First-principles data

Formula; Space group; System; Method; Remark; Surface energy [J/m2]
(0001)-oriented 1T-TiSeS surface; -; -; r²SCAN+D4; -; 0.1
PdAl; R-3; (10-11) surface; r²SCAN+rVV10; -; 1.9
(113)-oriented Mg3AuGa3 surface; C2/m; -; DFT-r2SCAN; -; 0.8
(0001)-oriented Nb2ReMn3 surface; P6_3/mmc; -; DFT-r2SCAN; -; 2.8
(110)-oriented Mn8CoNi9Al18 surface; C2/m; -; DFT-r2SCAN; -; 1.9
La5Pb2Sb; Pbam; (221) surface; r²SCAN+rVV10; -; 0.9
(011)-oriented LaZn3Ge surface; Cmcm; -; DFT-r2SCAN; -; 1.0
(310)-oriented Lu2Ag2Sn surface; P4/mbm; -; DFT-r2SCAN; -; 1.1
(112)-oriented CsAsTeO6 surface; Imma; -; DFT-r2SCAN; may be polar; 0.9
(11-23)-oriented Dy2Rh3Si surface; R-3m; -; DFT-r2SCAN; -; 1.7
LiNiVO4; Imma; (001) surface; DFT-r2SCAN; may be polar; 2.1
Ba8Sr8ThTi15O48; Imm2; (010) surface; DFT-r2SCAN; -; 1.4
Ga2Se3; P-3m1; (11-23) surface; r²SCAN+rVV10; perhaps lowered by a distortion; 0.2
(100)-oriented Ti2VO5 surface; C2/c; -; r²SCAN+U+rVV10; -; 1.5
(10-11)-oriented K2Ca(SeO3)2 surface; R-3m; -; r²SCAN+rVV10; -; 0.4
(100)-oriented Au2Ge surface; Pbcn; -; DFT-r2SCAN; -; 0.3